Computed values

r²SCAN+rVV10 gives the reaction Si-H + HCl → Si-Cl + H2 of one molecule with one Si-H bond in Si52N56H16 supercell representing Si-rich amorphous SiN:H with 13 at% H (at one 1.49 Å bond picked as typical, with the attacked Si bonded to 1 H, 1 N and 2 Si, and the leaving H to 1 Si, in the product) (remark: the glass is a bond-switching model) a distance from the attacked Si to the molecule's Cl of 2.10 Å.